First-principles data

Y on Hf's site next to interstitial H in HfSiO4 (I41/amd) (in its lowest form at each charge) was studied in HSE06 (remark: the supercell may bias an open shell's anisotropy; not checked against measurements), where its linear strain dependence of the formation energy under in-plane biaxial tension on (001), defect charge +1, Fermi level pinned at the valence band edge equals -194 meV/%, its strain derivative of the defect formation energy for uniaxial stress along [100] (tensile strain positive), charge state +1, EF at the VBM, minimum over defect orientations equals -112 meV/% and its max ∂E_form/∂ε for [100] uniaxial stress, tension positive, maximum taken over orientations, charge state q = +1, εF = VBM equals -73 meV/%.